[HSE06] BaGd2S4 [Pnma]: κ-weighted median phonon MFP (HSE06, BTE, 300 K) = 34.9 nm, τ_4ph⁻¹/τ_tot⁻¹ for heat-carrying phonons at room temperature (HSE06, Boltzmann equation) = 5.3 %